First-principles data

## amorphous InGaZnO4, Zn atom (neighbours O at 1.99, 2.01, 2.08 and 2.08 Å; nearest metal Ga at 2.86 Å; 2.27 Å from the defect) at an O vacancy (charge +2; the missing O was bonded to 1 Ga and 2 Zn; nearest metals Zn at 2.3 Å, Zn at 3.0 Å, Ga at 3.4 Å, Zn at 3.5 Å and Ga at 3.6 Å)
r²SCAN ΔSCF results
remark: not checked against measurements; a learned potential made the glass; includes a lasting rearrangement of the glass; without the cell's charged background, about 0.2 eV higher per unit of positive charge
core-level Zn 2p binding-energy shift (relative to its element's mean in the defect-free film): 0.97 eV